a free-standing (-111) film of 3 cation layers cut from monoclinic (P21/c) HfO2, bare / HSE06 on r2SCAN+rVV10 geometries (remark: this method missed its lab check; the k-mesh can miss a band edge) / ionisation energy (from the bulk band edge, mean of both faces) 7.97 eV